At the level of a mean-field microkinetic model on r2SCAN+rVV10//rev-vdW-DF2 (worse than guessing on published processes), thermal ALD of Ru on Ru(10-11) from Ru(C2H5)Cp(CO)2, then N2H4 (doses: 10 Pa for 2 s then 100 Pa for 10 s, with 5 s purges) (remark: this model missed its lab check; the model has no sink for the precursor's carbon, so any that stays limits growth; no growth of Ru, with solid C favoured; that may be false, as this functional puts deposition too far uphill) shows a net number of Ru atoms deposited per unit area per cycle at 100 °C of 0.00 atoms/nm², a net number of Ru atoms deposited per unit area per cycle at 200 °C of 0.00 atoms/nm² and a net number of Ru atoms deposited per unit area per cycle at 300 °C of 0.00 atoms/nm².